Computed values

## rhenium diffusion along the (10-12)[1-210] symmetric tilt grain boundary in hexagonal close-packed ruthenium
RPBE results
remark: the same calculation in r2SCAN missed its lab check
energy of the substitutional Re above the most stable state of Re there: 0.00 eV
energy of the pair of substitutional Re and a vacancy on Ru sites above the most stable state of Re there: 1.49 eV